Computed values

PET-MAD-S 1.6+D3(BJ) (machine-learned potential) predicts that In₃PAsSb (space group Pm) has a mean atomic volume of 29.0 A^3/atom.
BEEF-vdW gives La₂RhAl₄Ge₂ (space group I4/mmm) (remark: doubtful: it includes the strain energy of another functional's geometry) a formation energy per atom of -0.73 eV/atom.